DFT results

| crystal | space group | method | remark | result |
|---|---|---|---|---|
| cubic MgInBr$_{3}$ | Pm$\bar{3}$m, no. 221 | PBEsol | - | highest Γ-point phonon frequency of the simulation cell 266.2 cm^-1 |
| monoclinic SrZn$_{2}$Cl$_{6}$ | C2/m, no. 12 | r2SCAN | - | highest Γ-point phonon frequency of the simulation cell 354.4 cm^-1 |
| Pt3Ga | Fmmm | PET-OMat-S (machine-learned potential) | - | highest Γ-point phonon frequency of the simulation cell 180.9 cm^-1 |
| K2Lu4TaNbO12 | Cm | r2SCAN | - | highest Γ-point phonon frequency of the simulation cell 815.3 cm^-1; mixing enthalpy with respect to C2/m KLu$_{2}$NbO$_{6}$ and C2/m KLu$_{2}$TaO$_{6}$ 0.006 meV per atom |
| orthorhombic Ca$_{3}$VO$_{4}$ | Cmmm, no. 65 | r2SCAN | not the ground state | highest Γ-point phonon frequency of the simulation cell 514.6 cm^-1; max. atomic spin moment m$_{s}$ 2.430 Bohr magnetons |
| tetragonal BeCuAgSnTe$_{4}$ | I$\bar{4}$, no. 82 | r2SCAN | - | highest Γ-point phonon frequency of the simulation cell 423.6 cm^-1; mixing enthalpy with respect to I$\bar{4}$ BeCu$_{2}$SnTe$_{4}$ and I$\bar{4}$ BeAg$_{2}$SnTe$_{4}$ 3.564 meV per atom |
| orthorhombic Li$_{2}$MgCl$_{4}$ | Cmmm, no. 65 | HSE06 | - | highest Γ-point phonon frequency of the simulation cell 380.1 cm^-1 |
| tetragonal SrCa$_{2}$SnO | P4/mmm, no. 123 | PBEsol | - | highest Γ-point phonon frequency of the simulation cell 380.6 cm^-1 |
| rhombohedral BaSr$_{2}$In$_{4}$O$_{9}$ | R32, no. 155 | r2SCAN | - | highest Γ-point phonon frequency of the simulation cell 673.9 cm^-1 |
| orthorhombic CdGeAsP | I2$_{1}$2$_{1}$2$_{1}$, no. 24 | PBEsol | - | highest Γ-point phonon frequency of the simulation cell 351.5 cm^-1; mixing enthalpy with respect to I$\bar{4}$2d CdGeP$_{2}$ and I$\bar{4}$2d CdGeAs$_{2}$ 5.722 meV per atom |
| rhombohedral LaTlSTe | R3m, no. 160 | PBEsol | - | highest Γ-point phonon frequency of the simulation cell 214.6 cm^-1 |
| tetragonal Ba$_{4}$Ca$_{2}$HfO$_{8}$ | I4/mmm, no. 139 | MACE-MPA-0 (machine-learned potential) | - | highest Γ-point phonon frequency of the simulation cell 551.0 cm^-1 |
| cubic MgS$_{2}$ | Pa$\bar{3}$, no. 205 | r2SCAN | - | highest Γ-point phonon frequency of the simulation cell 498.8 cm^-1 |
| Sr2SBr2 | C2/m | rVV10 | - | highest Γ-point phonon frequency of the simulation cell 224.8 cm^-1 |
| tetragonal NiPtAl$_{4}$ | P4/mmm, no. 123 | r2SCAN | doubtful | highest Γ-point phonon frequency of the simulation cell 360.7 cm^-1 |
| monoclinic CsRbLi$_{2}$Mg$_{2}$O$_{4}$ | Cm, no. 8 | PBEsol | - | highest Γ-point phonon frequency of the simulation cell 589.7 cm^-1; mixing enthalpy with respect to C2/m CsLiMgO$_{2}$ and C2/m RbLiMgO$_{2}$ 3.529 meV per atom |
| KNaZnTe2 | I-4m2 | r2SCAN+D3(BJ)-ATM | - | highest Γ-point phonon frequency of the simulation cell 251.6 cm^-1 |
| triclinic Cu$_{2}$CdGeSe$_{2}$S$_{2}$ | P1, no. 1 | r2SCAN | - | highest Γ-point phonon frequency of the simulation cell 338.9 cm^-1; mixing enthalpy with respect to I$\bar{4}$ Cu$_{2}$CdGeSe$_{4}$ and I$\bar{4}$ Cu$_{2}$CdGeS$_{4}$ 3.232 meV per atom |
| tetragonal KHI$_{2}$ | I4/mcm, no. 140 | r2SCAN | - | highest Γ-point phonon frequency of the simulation cell 753.3 cm^-1 |
| orthorhombic Cs$_{4}$SnPbSb$_{4}$ | I222, no. 23 | HSE06 | - | highest Γ-point phonon frequency of the simulation cell 175.2 cm^-1; mixing enthalpy with respect to Ibam Cs$_{2}$SnSb$_{2}$ and Ibam Cs$_{2}$PbSb$_{2}$ 0.461 meV per atom |
| cubic Cu$_{4}$SeO | P$\bar{4}$3m, no. 215 | vdW-DF3-opt1 | - | highest Γ-point phonon frequency of the simulation cell 608.0 cm^-1 |
| monoclinic AgHg$_{2}$InTeSe$_{3}$ | Cm, no. 8 | r2SCAN | - | highest Γ-point phonon frequency of the simulation cell 197.1 cm^-1; mixing enthalpy with respect to I$\bar{4}$2m AgHg$_{2}$InSe$_{4}$ and I$\bar{4}$2m AgHg$_{2}$InTe$_{4}$ 5.905 meV per atom |
| cubic ZrNb$_{3}$N$_{4}$ | Pm$\bar{3}$m, no. 221 | PET-MAD-S 1.6 (machine-learned potential) | - | highest Γ-point phonon frequency of the simulation cell 489.6 cm^-1 |
| tetragonal Ca$_{2}$Zn | I4/mcm, no. 140 | PBEsol | doubtful: the k-mesh, or the interpolation on it, may be too coarse | highest Γ-point phonon frequency of the simulation cell 175.1 cm^-1 |
| cubic Ba$_{3}$MgGe$_{2}$ | Pn$\bar{3}$m, no. 224 | PET-OMAD-S (machine-learned potential) | - | highest Γ-point phonon frequency of the simulation cell 137.4 cm^-1 |
| HgZn2TeSe2 | Imm2 | PBEsol | - | highest Γ-point phonon frequency of the simulation cell 201.2 cm^-1 |
| triclinic AgCuCdSnSe$_{3}$S | P1, no. 1 | r2SCAN | - | highest Γ-point phonon frequency of the simulation cell 300.6 cm^-1; mixing enthalpy with respect to I$\bar{4}$ AgCuCdSnSe$_{4}$ and I$\bar{4}$ AgCuCdSnS$_{4}$ 1.427 meV per atom |
| orthorhombic Sc$_{4}$CuAgGa$_{6}$ | Fmm2, no. 42 | MACE-MPA-0 (machine-learned potential) | - | highest Γ-point phonon frequency of the simulation cell 243.3 cm^-1 |
| orthorhombic GeO$_{2}$ | Fddd, no. 70 | r2SCAN | - | highest Γ-point phonon frequency of the simulation cell 831.4 cm^-1 |
| LaAlSeS | Pm | HSE06 | - | highest Γ-point phonon frequency of the simulation cell 346.2 cm^-1; mixing enthalpy with respect to Pm LaAlSe$_{2}$ and Pm LaAlS$_{2}$ 31.51 meV per atom |
| CsRbTl2Hg2S4 | P2 | HSE06 | - | highest Γ-point phonon frequency of the simulation cell 364.1 cm^-1 |
| CdHgZn2Te4 | Cm | HSE06 | - | highest Γ-point phonon frequency of the simulation cell 173.2 cm^-1; mixing enthalpy with respect to Cm HgZnTe$_{2}$ and Cm CdZnTe$_{2}$ 0.539 meV per atom |